Simulation summary

fourth intermediate in the aqueous oxidation of the Ge-Si bond of Ge(OH)F2-SiH3 (a cluster model of SiGe) by H2O2, 3 further explicit waters, etchant at 1 mol/L, multistep oxidation; at this point: with the bond broken and nothing in its place by ωB97M-V/SMD//B3LYP-D4 -> charge of the central Ge in Knizia's intrinsic atomic orbital scheme 1.02 e, IAO-derived partial atomic charge on the Si being displaced 1.03 e
third transition state in the aqueous cleavage of the Ge-Ge bond of Ge(GeH3)(OH)F-GeH3 (a cluster model of germanium) by OH⁻, 3 further explicit waters, etchant at 1 mol/L, associative path; at this point: H transfer by ωB97M-V/SMD//B3LYP-D4 -> charge of the central Ge in Knizia's intrinsic atomic orbital scheme 1.36 e, IAO-derived partial atomic charge on the Ge being displaced -0.09 e
third transition state for cleavage of the Ge–Si bond in the SiGe cluster model Ge(SiH3)2(OH)-SiH3 by NH2O⁻ in aqueous solution, 3 further explicit waters, etchant at 1 mol/L, associative path; at this point: H transfer by ωB97M-V/SMD//B3LYP-D4 -> charge of the central Ge in Knizia's intrinsic atomic orbital scheme 0.81 e, IAO-derived partial atomic charge on the Si being displaced -0.01 e
intermediate in the aqueous cleavage of the Ge-Si bond of GeH2-Si on an edge of a ten-atom cage cut from silicon and capped with H, as on a (100) face, with Si elsewhere (a cluster model of SiGe) by water, 3 further explicit waters, in pure water, direct path with no adduct; at this point: with the bond broken and a new group on the center by ωB97M-V/SMD//B3LYP-D4 -> charge of the central Ge in Knizia's intrinsic atomic orbital scheme 0.66 e, IAO-derived partial atomic charge on the Si being displaced -0.35 e, Wiberg bond index (WBI) for the new Ge-O bond 0.60